Calculated properties

Calculations on an O atom (bonded to 2 In and 1 Zn; 2.66 Å from the defect) at an O vacancy holding one H (charge -1; as H on metal; the missing O was bonded to 3 In; nearest metals In at 2.0 Å, In at 2.2 Å, In at 2.3 Å, Ga at 3.2 Å and Zn at 3.6 Å) in amorphous InGaZnO4 with a low mass density of 4.75 g cm⁻³ with LAK on r2SCAN geometries (remark: such values missed their lab check; a learned potential made the glass; it may ionize in a larger cell; metals trap two of the electrons, and in HSE06 such forms are almost never as stable as charge +1) yield a C_Q(¹⁷O) of 4.08 MHz.